Computed values

Calculations on C4H5N3O5 [P-1] (-3.6% biaxial strain in the (001) plane) with DSH yield a calculated bandgap energy of 5.38 eV. Calculations on Nb4GaC2P [P-6m2] with DFT (LDA) yield an electronic density of states near the Fermi level (within about 0.2 eV) of 0.378 states/eV per atom. With MACE-MPA-0 (machine-learned potential), we obtain for tantalum chromium aluminum carbide (Ta2Cr2AlC3) [P63/mmc] a ΔHf of -0.41 eV per atom. Calculations on Cr2Rh3 [I4/mmm] with DFT (PBEsol) yield an a-axis length of 2.637 Å, a c-axis lattice parameter of 18.18 Å, a density ρ of 10.84 g/cm³ and an average nearest-neighbor distance ⟨dNN⟩ of 2.542 Å.